Computed values

Compound & Space group & Theory & Bulk modulus [GPa] & Shear modulus [GPa] & Young's modulus [GPa] \\
\hline
silver tetrafluoroaurate (AgAuF₄) & I4/mcm, no. 140 & r2SCAN & 52 & 15 & 42 \\
La₃SnS₃ & C2, no. 5 & r²SCAN+rVV10 & 67 & 32 & 83 \\
KNaCuAs & Pmma, no. 51 & PBEsol & 27 & 12 & 32 \\
SiB₂O₅ & P6̄, no. 174 & r2SCAN & 14 & 7 & 18 \\
MgAu2Sn3 & P-4m2 & r2SCAN & 76 & 18 & 50 \\
CoPtF₆ & R3̄, no. 148 & r2SCAN & 43 & 28 & 69 \\
KNi₂Te₂ & I4/mmm, no. 139 & r²SCAN+rVV10 & 41 & 23 & 58 \\
CdAl₂GeN₄ & I4̄2m, no. 121 & r2SCAN & 189 & 100 & 255 \\
V3Al & Fm-3m & r2SCAN & 148 & 80 & 204 \\
tellurium(VI) oxide (TeO₃) & R3̄c, no. 167 & r2SCAN & 112 & 116 & 259 \\
Ca₂CoNiSi₆ & Amm2, no. 38 & r2SCAN & 108 & 59 & 149 \\
VB3O6 & P-1 & r²SCAN+U & 35 & 27 & 64 \\
Na2CuFeO4 & R-3m & r²SCAN+U & 127 & 80 & 199 \\
Cs₄I₃Cl & P4/mmm, no. 123 & r²SCAN+rVV10 & 16 & 10 & 24 \\
TlSrPbTaO₆ & R3, no. 146 & r2SCAN & 115 & 45 & 119 \\
YAg₂BiSe₄ & R3̄m, no. 166 & r²SCAN+rVV10 & 66 & 21 & 58 \\